With r2SCAN meta-GGA, we obtain for CuAgGeSe3 (Cc) an E_form of -0.26 eV atom⁻¹.

With DD-RSH-CAM with spin-orbit coupling, we obtain for MgZnSiO4 (Imma) a calculated VBM–CBM gap of 7.18 eV.

Calculations on Nb2Ta9HfC6 (Cm) with r2SCAN meta-GGA yield a mean atomic volume of 14.0 Å³/atom.

Calculations on the (102) surface of BiSc2O2 (I4/mmm) with r2SCAN meta-GGA yield a vacuum work function of 3.61 eV.